DFT results

| Formula | Space group | System | Theory | Remark | Result | observed |
|---|---|---|---|---|---|---|
| CuCeGe | P63/mmc | (0001) biaxial strain, ε = +1.6% | GGA-PBEsol | doubtful | DOS within ~0.2 eV of EF 2.494 states/eV per atom | - |
| BaAsF | Cmcm | +2% biaxial strain in (001), no Poisson relaxation | GGA-PBEsol | doubtful | DOS within ~0.2 eV of EF 0.167 states/eV per atom | - |
| Sn2HfSe6 | R-3 | +3.6% axial strain in the [11-20] direction | rVV10 | - | DOS within ~0.2 eV of EF 0.361 states/eV per atom; strain energy per atom 6.833 meV/atom; uniaxial stress (tension positive) 2.181 GPa | - |
| Sc6Mg2C | Fm-3m | - | GGA-PBEsol | - | DOS within ~0.2 eV of EF 1.323 states/eV per atom; Hill-averaged shear modulus GH 27.76 GPa; aggregate Young's modulus Y (VRH) 72.62 GPa; c11 74.89 GPa; c12 57.12 GPa; c44 56.63 GPa | - |
| SnMoHf | I4/mmm | - | r²SCAN+SOC | - | DOS within ~0.2 eV of EF 0.638 states/eV per atom | - |
| V2O | P-3m1 | - | HSE | - | DOS within ~0.2 eV of EF 0.441 states/eV per atom; average band velocity magnitude at EF 3.468 10⁵ m/s | - |
| IrPdHf2 | Fm-3m | - | GGA-PBEsol | - | DOS within ~0.2 eV of EF 0.779 states/eV per atom; Hill-averaged shear modulus GH 31.07 GPa; aggregate Young's modulus Y (VRH) 88.53 GPa; c11 209.3 GPa; c12 189.4 GPa; c44 63.42 GPa | - |
| CoSi | Immm | strained +2.25% in shear between [010] and [001] | GGA-PBEsol | - | DOS within ~0.2 eV of EF 0.567 states/eV per atom; average band velocity magnitude at EF 2.870 10⁵ m/s; strain energy per atom 2.537 meV/atom; σ_shear 3.167 GPa | - |
| Al2B | P-3m1 | - | GGA-PBEsol | - | DOS within ~0.2 eV of EF 0.266 states/eV per atom; free-carrier plasma energy averaged over all directions 9.239 eV; basal-plane Drude plasma energy ħω_p 9.509 eV; intraband plasma frequency ωp (E ∥ c) 8.671 eV; direction-averaged ρλ 7.493 10⁻¹⁶ Ω m²; ρ0λ within the basal plane 7.136 10⁻¹⁶ Ω m² | - |
| Hg2PdY3 | P-3m1 | - | r²SCAN | - | DOS within ~0.2 eV of EF 0.487 states/eV per atom | - |
| AlCa2Si | Amm2 | - | r²SCAN | - | DOS within ~0.2 eV of EF 0.301 states/eV per atom; average band velocity magnitude at EF 4.465 10⁵ m/s; free-carrier plasma energy averaged over all directions 2.573 eV; direction-averaged ρλ 36.78 10⁻¹⁶ Ω m² | - |
| Zr3Sb | Pm-3m | - | GGA-PBEsol | - | DOS within ~0.2 eV of EF 1.358 states/eV per atom; average band velocity magnitude at EF 3.279 10⁵ m/s; free-carrier plasma energy averaged over all directions 4.915 eV; direction-averaged ρλ 8.268 10⁻¹⁶ Ω m² | - |
| TiMoCN | R3m | under 7.5 GPa | r²SCAN+rVV10 | - | DOS within ~0.2 eV of EF 0.357 states/eV per atom; average band velocity magnitude at EF 5.666 10⁵ m/s | - |
| BaReN3 | Cmcm | - | HSE | - | DOS within ~0.2 eV of EF 0.251 states/eV per atom | - |
| Ta2V3Co | R-3m | - | GGA-PBEsol | - | DOS within ~0.2 eV of EF 1.165 states/eV per atom; Hill-averaged shear modulus GH 89.34 GPa; aggregate Young's modulus Y (VRH) 236.8 GPa; c11 333.3 GPa; c12 157.8 GPa; c13 170.0 GPa | - |
| β-WB | Cmcm | - | r²SCAN | - | DOS within ~0.2 eV of EF 0.373 states/eV per atom; average band velocity magnitude at EF 7.017 10⁵ m/s; Hill-averaged shear modulus GH 208.3 GPa; aggregate Young's modulus Y (VRH) 523.9 GPa; VRH Poisson's ratio 0.257; speed of sound (longitudinal, polycrystalline) 6.397 km/s | Young's modulus 608 GPa (β, orthorhombic Bf CrB-type) |
| IrV2C | R3m | - | HSE | - | DOS within ~0.2 eV of EF 0.245 states/eV per atom; average band velocity magnitude at EF 5.089 10⁵ m/s | - |
| Ta2W2Cu | C2/m | on the lattice of Ta2W2Mo | HSE03+SOC | - | DOS within ~0.2 eV of EF 0.740 states/eV per atom | - |
| PtMn | Pmma | - | LDA | not the ground state; doubtful: it relaxed to a cell whose proportions differ from the given one's by over 8% | DOS within ~0.2 eV of EF 1.528 states/eV per atom; average band velocity magnitude at EF 2.350 10⁵ m/s; degree of spin polarisation around EF 20.90 %; largest local magnetic moment (spin contribution) 0.421 μB | PtMn (P4/mmm): ordered moment 4.3 μB (for Mn, neutron diffraction) |
| Zr4GaSnN2 | P-6m2 | - | SCAN+rVV10 | - | DOS within ~0.2 eV of EF 0.434 states/eV per atom | - |
| Pd4AuSn | C2/m | -0.75% uniaxial strain along [001] | SOGGA | - | DOS within ~0.2 eV of EF 0.430 states/eV per atom; strain energy per atom 0.417 meV/atom; uniaxial stress (tension positive) -1.139 GPa | - |
| SnTi2Hf | Pmmm | - | rev-vdW-DF2 | - | DOS within ~0.2 eV of EF 1.133 states/eV per atom; average band velocity magnitude at EF 2.602 10⁵ m/s | - |
| Rh2LaB2O | I4/mmm | strained +4.5% in shear between [110] and [001] | vdW-DF3-opt1 | - | DOS within ~0.2 eV of EF 0.352 states/eV per atom; strain energy per atom 7.363 meV/atom; σ_shear 4.168 GPa | - |
| Bi2TlAl | I-42d | - | r²SCAN | - | DOS within ~0.2 eV of EF 0.076 states/eV per atom | - |